## CaMgCu (P2_1/c), substitutional tin on the magnesium site (Sn_Mg), 1 in 8
HISS results
density of states N(E) averaged over approximately E_F ± 0.4 eV: 0.419 states/eV per atom

## Y2Ni3AlSi4 (P-4m2), neutral interstitial aluminum (Al_i), 30-atom cell
N12 results
density of states N(E) averaged over approximately E_F ± 0.4 eV: 0.308 states/eV per atom

## rutile MgF2 (P42/mnm), Bi substituting for Mg, 1 in 8
DFT-PBEsol results
net spin magnetisation per cell: 1 μB

## In5GaP4Sb2 (Cm), substitutional lead on the indium site (Pb_In) (site 2 of 5), 1 in 15
DFT-PBEsol results
calculated E_LUMO − E_HOMO: 0.000 eV

## La2Al4Sn3Si (Amm2)
DFT-PBEsol results
average distance d_avg from Sn to the 5 nearest atoms: 2.797 Å

## Ta2WGe6 (C222), (001) surface, 13.4 Å film
rev-vdW-DF2 results
remark: doubtful: it includes the strain energy of another functional's geometry
surface energy σ: 1.63 J m⁻²

## Mn3FeIr12 (Im-3m)
DFT-PBEsol results
heat of formation: -0.12 eV per atom

## Al2InGaTe2Se2 (Pm)
r2SCAN+D4 results
remark: doubtful: it includes the strain energy of another functional's geometry
heat of formation: -0.56 eV per atom

## Pd2CuSn (P4/mmm), neutral antisite tin on the palladium sublattice (Sn_Pd), 32-atom cell
DFT-HSE06 results
density of states N(E) averaged over approximately E_F ± 0.4 eV: 0.338 states/eV per atom

## InAu7Ge2 (I4/mmm)
BLYP results
density of states N(E) averaged over approximately E_F ± 0.4 eV: 0.363 states/eV per atom

## Hf4AuGeN2 (P-6m2), (11-20) surface, 8.0 Å film
DFT-PBEsol results
workfunction: 3.58 eV

## (001)-oriented HfCoAl2 surface (Cmcm), 16.5 Å film
DFT-HSE06 results
workfunction: 3.99 eV